Simulation summary

- clean Si(100)-p(2×2) (buckled dimers) + 13.5 F/nm², one impact of a neutral 25 eV Kr atom, incident along the normal, aimed at a point 0.1 Å from the highest Si atom, on a line that passes 1.30 Å from F 0.8 Å above the top and 1.50 Å from F 0.6 Å above the top, slab at 0 K: r²SCAN+rVV10 on r²SCAN geometries (remark: not checked against measurements; the slab is thin for this impact; one trajectory, not a mean) lasting change in total energy on going from the undisturbed target and free incident particle to the relaxed target plus any departed particles at rest 4.31 eV